GeTe3S in Cm, sheet, 1 layer by LDA (remark: doubtful: it includes the strain energy of another functional's geometry) → formation enthalpy 0.0 eV atom⁻¹
SnC2Si5 in Cm by LDA → formation enthalpy 0.2 eV atom⁻¹
cadmium telluride by SCAN (remark: doubtful: it includes the strain energy of another functional's geometry) → formation enthalpy -0.5 eV atom⁻¹; vs expt.: formation enthalpy -24.3 kcal/mol (298 K)
rhombohedral ScSbSe₂Te in R3m, 2D sheet, number of layers: 1 by MACE-MPA-0+D3(BJ) (machine-learned potential) → formation enthalpy -0.7 eV atom⁻¹